Hf4CN (Cmmm) was studied in r2SCAN, where its energy of formation equals -1.10 eV/atom.
Ga4BiSb3 (P-43m) was studied in LDA, where its energy of formation equals -0.08 eV/atom.
Within r2SCAN, HfTiSi (P-62m) is found to have an energy of formation of -0.80 eV/atom.
Mg4Pt3 (R-3m) was studied in HSE06 (remark: doubtful: it includes the strain energy of another functional's geometry), where its energy of formation equals -0.85 eV/atom.
HfS2Br2 (C2/m) was studied in r2SCAN+D3(BJ), where its energy of formation equals -1.50 eV/atom.
Within r2SCAN, Sb3Te2Se2 (C2/m) is found to have an energy of formation of -0.12 eV/atom.
Co2Pt (I4/mmm) was studied in r2SCAN, where its energy of formation equals -0.08 eV/atom.
Ti2Sn3Se10 (C2/m) was studied in MS1 (remark: doubtful: it includes the strain energy of another functional's geometry), where its energy of formation equals -0.60 eV/atom.
Within LDA, LiNbO3-type lithium metatantalate is found to have an energy of formation of -3.15 eV/atom. Measurements on it find a formation enthalpy of -1419.2 kJ/mol (hexagonal, 298 K).
La4Te2SeS5 (P1) was studied in r2SCAN, where its energy of formation equals -1.96 eV/atom.
Pt3In8Ga (Pm-3m) was studied in PBEsol, where its energy of formation equals -0.37 eV/atom.
Within WC, Sc10CoNi (P-1) (remark: doubtful: it includes the strain energy of another functional's geometry) is found to have an energy of formation of -0.09 eV/atom.
Within r2SCAN+D3(BJ), Cs4SeSO6 (P3m1) (remark: doubtful: it includes the strain energy of another functional's geometry) is found to have an energy of formation of -1.79 eV/atom.
Within LDA, V2MoSi2 (P4/mbm) (remark: doubtful: it includes the strain energy of another functional's geometry) is found to have an energy of formation of -0.46 eV/atom.
Within PBEsol, Ba2RhNi (R3m) is found to have an energy of formation of -0.14 eV/atom.
Within MACE-MPA-0 (machine-learned potential), NbRu3Ge2 (P4/mmm) is found to have an energy of formation of -0.28 eV/atom.
HfMoN2 (Pnma) was studied in HSE06 (remark: doubtful: it includes the strain energy of another functional's geometry), where its energy of formation equals -1.15 eV/atom.
Within optB86b-vdW, InGeTe3 (P21/m) (remark: doubtful: it includes the strain energy of another functional's geometry) is found to have an energy of formation of -0.10 eV/atom.
Within r2SCAN, CoNiW2P4 (P-3m1) is found to have an energy of formation of -0.51 eV/atom.
CsMo3Te3 (P63/m) was studied in MS-PBEl (remark: doubtful: it includes the strain energy of another functional's geometry), where its energy of formation equals -0.53 eV/atom.
CdSnSCl2 (Cmcm) was studied in rev-vdW-DF2, where its energy of formation equals -1.00 eV/atom.
Ba2SrIn2As4 (C2/m) was studied in PET-OMAD-S (machine-learned potential), where its energy of formation equals -0.84 eV/atom.
SiGe3S4Se4 (P1) was studied in LDA (remark: doubtful: it includes the strain energy of another functional's geometry), where its energy of formation equals -0.32 eV/atom.
Within r2SCAN, MnP-type molybdenum monoarsenide is found to have an energy of formation of -0.27 eV/atom.